{"formula": "MoOCl(OH)⁺ formation from gas-phase MoO₂Cl(OH) (e⁻ + MoO₂Cl(OH) → MoOCl(OH)⁺ + O + 2e⁻)", "xc": "ωB97M-V//ωB97X-D3(BJ)", "remark": "not checked against measurements", "thermodynamic energy threshold E_thr at 0 K [eV]": 14.71}
{"formula": "dipolar dissociation (DD) channel e⁻ + C₂H → C⁻ + [CH]⁺ + e⁻ (gas phase)", "case": "parent molecule: ethynyl radical", "xc": "r2SCAN-D4//ωB97X-D3(BJ)", "remark": "not checked against measurements", "thermodynamic energy threshold E_thr at 0 K [eV]": 17.25}
{"formula": "dissociative electron ionisation of isolated PCl₂(SH) (products: PCl₂, SH⁺, 2 e⁻)", "xc": "B2GP-PLYP-D3(BJ)//ωB97X-D3(BJ)", "remark": "not checked against measurements", "thermodynamic energy threshold E_thr at 0 K [eV]": 12.85}
{"formula": "the gas-phase ion-pair formation e⁻ + MoCl(PMe3)2 → MoCl(PMe3)⁻ + PMe3⁺ + e⁻", "xc": "B2GP-PLYP-D3(BJ)//ωB97X-D3(BJ)", "remark": "not checked against measurements; spin-contaminated; an electronic state is unsure", "thermodynamic energy threshold E_thr at 0 K [eV]": 8.71}
{"formula": "gas-phase dissociative ionization e⁻ + IrMeCl3 → IrMeCl2 + Cl⁺ + 2 e⁻", "xc": "CCSD(T)//ωB97X-D3(BJ)", "remark": "not checked against measurements", "thermodynamic energy threshold E_thr at 0 K [eV]": 15.20}
{"formula": "the gas-phase dissociative ionization e⁻ + Si2H5(NiPr2) → SiH3SiH2NCH(CH3)2 + iPr⁺ + 2 e⁻", "case": "parent molecule: (diisopropylamino)disilane", "xc": "PBE0-D3(BJ)//ωB97X-D3(BJ)", "remark": "not checked against measurements", "thermodynamic energy threshold E_thr at 0 K [eV]": 10.62}
{"formula": "F⁺ fragment ion production via e⁻ + BF₂(NH₂) → BF(NH₂) + F⁺ + 2e⁻ in the gas phase", "xc": "r2SCAN-D4//ωB97X-D3(BJ)", "remark": "not checked against measurements", "thermodynamic energy threshold E_thr at 0 K [eV]": 24.64}
{"formula": "electron-attachment-induced C₂H₄ loss from gas-phase GeH₂(C₂H₄) giving GeH₂⁻", "xc": "B2GP-PLYP-D3(BJ)//ωB97X-D3(BJ)", "remark": "not checked against measurements", "thermodynamic energy threshold E_thr at 0 K [eV]": -0.25}
{"formula": "the gas-phase dissociative ionization e⁻ + SiF3(OEt) → SiF2(OEt)⁺ + F + 2 e⁻", "xc": "B2GP-PLYP-D3(BJ)//ωB97X-D3(BJ)", "remark": "not checked against measurements", "thermodynamic energy threshold E_thr at 0 K [eV]": 14.63}
{"formula": "the gas-phase ion-pair formation e⁻ + CuCp(CO) → Cu(CO)⁺ + Cp⁻ + e⁻", "xc": "r2SCAN-D4//ωB97X-D3(BJ)", "remark": "not checked against measurements", "thermodynamic energy threshold E_thr at 0 K [eV]": 9.27}
{"formula": "gas-phase dissociative ionization e⁻ + MoCl2(PMe3) → MoCl2 + PMe3⁺ + 2 e⁻", "xc": "B2GP-PLYP-D3(BJ)//ωB97X-D3(BJ)", "remark": "not checked against measurements", "thermodynamic energy threshold E_thr at 0 K [eV]": 9.61}
{"formula": "electron-impact fragmentation of Co(SiCl₃)(CO)₄ gas into the anion Co(SiCl₃)(CO)₃⁻ and the cation CO⁺", "xc": "B2GP-PLYP-D3(BJ)//ωB97X-D3(BJ)", "remark": "not checked against measurements; the double hybrid and the other functionals disagree; spin-contaminated", "thermodynamic energy threshold E_thr at 0 K [eV]": 14.34}
{"formula": "dissociative electron ionisation of isolated W(CO)₄(N₂) (products: W(CO)₄, N₂⁺, 2 e⁻)", "xc": "ωB97M-V//ωB97X-D3(BJ)", "remark": "not checked against measurements", "thermodynamic energy threshold E_thr at 0 K [eV]": 16.91}
{"formula": "gas-phase dissociative electron attachment e⁻ + RhMeF → RhMe⁻ + F", "xc": "ωB97M-V//ωB97X-D3(BJ)", "remark": "not checked against measurements", "thermodynamic energy threshold E_thr at 0 K [eV]": 3.08}
{"formula": "gas-phase dissociative ionization e⁻ + AsH2(OtBu) → AsH(OtBu) + H⁺ + 2 e⁻", "xc": "CCSD(T)//ωB97X-D3(BJ)", "remark": "not checked against measurements", "thermodynamic energy threshold E_thr at 0 K [eV]": 16.51}
{"formula": "H⁺ fragment ion production via e⁻ + WH₂Cl → WHCl + H⁺ + 2e⁻ in the gas phase", "xc": "B2GP-PLYP-D3(BJ)//ωB97X-D3(BJ)", "remark": "not checked against measurements", "thermodynamic energy threshold E_thr at 0 K [eV]": 16.50}
{"formula": "gas-phase dissociative electron attachment e⁻ + InH(NMe2) → InH⁻ + NMe2", "xc": "ωB97M-V//ωB97X-D3(BJ)", "remark": "not checked against measurements", "thermodynamic energy threshold E_thr at 0 K [eV]": 0.79}
{"formula": "gas-phase dissociative ionization e⁻ + Me2S → SMe + CH3⁺ + 2 e⁻", "case": "parent molecule: dimethyl sulfide", "xc": "r2SCAN-D4//ωB97X-D3(BJ)", "remark": "not checked against measurements", "thermodynamic energy threshold E_thr at 0 K [eV]": 13.00}
{"formula": "gas-phase dissociative electron attachment e⁻ + WCl5(NCMe) → WCl4(NCMe) + Cl⁻", "case": "NCMe: acetonitrile", "xc": "PBE0-D3(BJ)//ωB97X-D3(BJ)", "remark": "not checked against measurements", "thermodynamic energy threshold E_thr at 0 K [eV]": -0.93}
{"formula": "gas-phase ion-pair formation e⁻ + Hf(SiMe3)(OMe)3 → Hf(OMe)3⁺ + SiMe3⁻ + e⁻", "xc": "ωB97M-V//ωB97X-D3(BJ)", "remark": "not checked against measurements", "thermodynamic energy threshold E_thr at 0 K [eV]": 7.89}
{"formula": "dissociative electron ionisation of isolated CF₃SO₃H (products: CF₃SO₂, OH⁺, 2 e⁻)", "case": "parent molecule: trifluoromethanesulfonic acid", "xc": "B2GP-PLYP-D3(BJ)//ωB97X-D3(BJ)", "remark": "not checked against measurements", "thermodynamic energy threshold E_thr at 0 K [eV]": 16.57}
{"formula": "gas-phase ion-pair formation e⁻ + GaMe(OtBu) → GaMe⁺ + OtBu⁻ + e⁻", "xc": "PBE0-D3(BJ)//ωB97X-D3(BJ)", "remark": "not checked against measurements", "thermodynamic energy threshold E_thr at 0 K [eV]": 8.40}
{"formula": "the gas-phase dissociative ionization e⁻ + MoS2 → MoS⁺ + S + 2 e⁻", "xc": "CCSD(T)//ωB97X-D3(BJ)", "remark": "not checked against measurements; some of this molecule's thresholds have a large triples correction; spin-contaminated", "thermodynamic energy threshold E_thr at 0 K [eV]": 11.98}
{"formula": "the gas-phase dissociative electron attachment e⁻ + Hf(MeCp)Me → HfMe⁻ + MeCp", "xc": "ωB97M-V//ωB97X-D3(BJ)", "remark": "not checked against measurements; spin-contaminated", "thermodynamic energy threshold E_thr at 0 K [eV]": 4.33}